{"compound": "TlInN2", "space_group": "P3m1", "system": "neutral In-on-Tl antisite (site 2 of 2), 32-atom cell, from the pure elements", "method": "GGA-PBEsol", "formation energy [eV]": -1.7}